## (101)-oriented α-cristobalite SiO₂ with a single-silanol surface concentration of 4.9 × 10¹⁴ cm⁻², C atom (in C12H31AlN3; bonded to 2 H, N and C; C-N 1.51 Å, C-C 1.51 Å; one of 2 alike) of reacted Al(NEt2)3 (turned into C12H31AlN3 (with H from the slab, on O)), coverage 0.61 per nm²
r2SCAN ΔSCF on r2SCAN+rVV10 geometries results
remark: not checked against measurements; other products may be lower
core-level C 1s binding-energy shift (relative to C bonded to 2 H, N and C in gaseous Al(NEt2)3): 0.79 eV
initial-state part of the C 1s shift (relative to C bonded to 2 H, N and C in gaseous Al(NEt2)3): 1.39 eV
final-state (screening) part of the C 1s shift (relative to C bonded to 2 H, N and C in gaseous Al(NEt2)3): -0.60 eV